DFT results

Ti2PtPdIn2 in P-6m2, #187, Pb substitutional on In (next to 3 Pd, 2 Pt and 6 Ti), 1 in 12 by HSE06 hybrid DFT (remark: doubtful) → substitution energy E_sub 0.72 eV
Zr6IrSn2 in P-62m, #189, Bi substitutional on Sn, 1 in 6 by HSE06 hybrid DFT → substitution energy E_sub 0.23 eV
chalcopyrite CuAlS2 in I-42d, Bi substituting for Cu, 1 in 8 by r2SCAN+SOC (remark: doubtful: it includes the strain energy of another functional's geometry) → substitution energy E_sub 3.43 eV
TaNO in C2/m, Re substituting for Ta (next to 3 N and 3 O), 1 in 12 by SevenNet-l3i5 (machine-learned potential) → substitution energy E_sub 4.75 eV
LiLa2AuO2Se2 in P-4m2, #115, Cd substitutional on Li, 1 in 4 by PET-OMat-S (machine-learned potential) → substitution energy E_sub 2.02 eV
FeCo2Ga in Fm-3m, #225, Ge substitutional on Fe, 1 in 8 by PET-OMat-S (machine-learned potential) → substitution energy E_sub 0.14 eV
B1 ScSe, Nb substitutional on Sc, 1 in 16 by r2SCAN+SOC (remark: doubtful) → substitution energy E_sub 2.70 eV
Mg3CdZn2O6 in Pmm2, #25, Cu substitutional on Zn (site 1 of 2), 1 in 8 by r2SCAN+rVV10 (remark: doubtful: it includes the strain energy of another functional's geometry) → substitution energy E_sub 2.56 eV
Nb3GaC in Cmcm, Ti substituting for Nb (14-fold site), 1 in 18 by HSE06 hybrid DFT → substitution energy E_sub -0.29 eV
In2Al4P3As3 in P3m1, Ge substituting for In (next to 3 As and 1 P), 1 in 8 by AM05 (remark: doubtful: it includes the strain energy of another functional's geometry) → substitution energy E_sub 0.84 eV
In4PAs3 in Pm, #6, S substitutional on P, 1 in 4 by PET-MAD-S 1.6+D3(BJ) (machine-learned potential) → substitution energy E_sub -0.73 eV
Ag4TeSe5 in I4/m, Bi substituting for Se (next to 5 Ag and 1 Te), 1 in 15 by DFT (PBEsol) → substitution energy E_sub 0.40 eV
low-pressure Mg3BN3, Ta substitutional on Mg (3-fold site), 1 in 24 by DFT (PBEsol) (remark: doubtful) → substitution energy E_sub 2.14 eV
Mo2C in P-31m, #162, Au substitutional on Mo, 1 in 18 by r2SCAN-L (remark: doubtful: it includes the strain energy of another functional's geometry) → substitution energy E_sub 2.50 eV
RbKAuSb in P21/m, Ca substituting for Rb, 1 in 8 by DFT (PBEsol) (remark: doubtful) → substitution energy E_sub 0.32 eV
CV2 in P-3m1, Y substituting for V, 1 in 18 by HSE06 hybrid DFT → substitution energy E_sub 3.54 eV